Simulation summary

gallium(III) arsenide, Ag interstitial by DFT (r2SCAN) → distance from the Ag atom to its nearest neighbour, Ga (charge +1) 2.59 Å